{"formula": "Cd₂LiAg₂Au₄", "sg": "Cm, #8", "xc": "HSE", "heat of formation [eV atom⁻¹]": -0.23}